{"compound": "SnLa₃", "space_group": "Pm3̄m", "method": "anisotropic Eliashberg theory in PBEsol", "anisotropic Eliashberg Tc [K]": 8.0}
{"compound": "LiSbSi₂O₆", "space_group": "C2/c", "method": "the Bethe-Salpeter equation (on r2SCAN's bands)", "lowest singlet exciton binding energy from the Bethe–Salpeter equation [eV]": 0.714, "energy of the first bright exciton relative to the lowest singlet exciton [meV]": 0.000, "energy spacing from the lowest singlet exciton (S1) to the first nondark one [meV]": 0.000, "first bright exciton's total oscillator strength [per nm³]": 1.46, "first bright exciton's oscillator strength in its most strongly absorbed polarisation [per nm³]": 4.4, "singlet–triplet exchange splitting of the lowest exciton [meV]": 1221.0}
{"compound": "RbLiCl2", "space_group": "P3121", "method": "r2SCAN, of the electrons alone, at long wavelengths", "optical refractive index": 1.493, "linear birefringence": 0.007}
{"compound": "antimony sulfide bromide", "space_group": "C2/m", "method": "a calculation of effective masses (r2SCAN on HSE06+D3's structure, without spin-orbit coupling)", "average hole effective mass [m_0]": 1.19, "electron effective mass for density of states calculations [m_0]": 0.47, "electron effective mass along the lightest direction (r2SCAN) [m_0]": 0.23, "largest principal value of the conduction-band effective mass tensor [m_0]": 0.60, "vertical energy gap from the conduction band edge to the next band up [eV]": 1.17, "hole density-of-states effective mass [m_0]": 3.17}
{"compound": "PtSi2As2", "space_group": "Cc", "method": "DFT-r2SCAN", "crystal density [g/cm3]": 7.06, "cohesive energy Ec [eV atom⁻¹]": 4.52, "density of states at the Fermi energy [per eV per atom]": 0.012}
{"compound": "HgBiO₂Br", "space_group": "P2₁/m", "method": "DFT-HSE06", "computed Eg [eV]": 2.7}
{"compound": "LaTcRuSi2", "space_group": "I-4m2", "method": "DFT-r2SCAN", "crystal density [g/cm3]": 7.18, "ΔE vs. competing phases [meV atom⁻¹]": 4, "density of states at the Fermi energy [per eV per atom]": 0.51}
{"compound": "K3RhH4F10", "space_group": "P-1", "method": "DFT-HSE06", "computed direct band gap [eV]": 4.53}
{"compound": "AlTlNa₂S₄", "space_group": "I4̄", "method": "DFT-r2SCAN", "ε∞ (r2SCAN)": 4.47}
{"compound": "FeOCl-type zirconium chloronitride", "method": "r2SCAN+D4", "electron effective mass for density of states calculations [m_0]": 1.55, "smallest splitting between the lowest and next conduction bands near the conduction band minimum [eV]": 1.07, "minimum directional electron effective mass [m_0]": 0.35, "vertical energy gap from the conduction band edge to the next band up [eV]": 1.24, "hole density-of-states effective mass [m_0]": 1.59, "minimum splitting between the top two valence bands near the VBM [eV]": 0.94}
{"compound": "Rb₂Sb₄O₇", "space_group": "P1̄", "method": "DFT-r2SCAN", "electron effective mass m* [m_0]": 0.93}
{"compound": "Tl₃BaGe", "space_group": "I4mm", "method": "DFT-PBEsol", "average volume per atom [Å^3/atom]": 30}
{"compound": "Ba₂As₃P₄Br", "space_group": "P2₁/m", "system": "temperature: 300", "method": "Boltzmann equation in r2SCAN+rVV10", "direction-averaged lattice contribution to the thermal conductivity at 300 K from Boltzmann transport theory at the r2SCAN level [W/mK]": 0.52}
{"compound": "Sn₂ZnCaP₄", "space_group": "I4̄", "method": "DFT-r2SCAN", "electron effective mass m* [m_0]": 0.15}
{"compound": "CsHgScI6", "space_group": "F-43m", "method": "r2SCAN+rVV10", "crystal density [g/cm3]": 4.70, "ΔE vs. competing phases [meV atom⁻¹]": 174, "cohesive energy Ec [eV atom⁻¹]": 2.60}
{"compound": "InAgGeSe₄", "space_group": "I4̄", "method": "DFT-r2SCAN", "ε(0)": 10}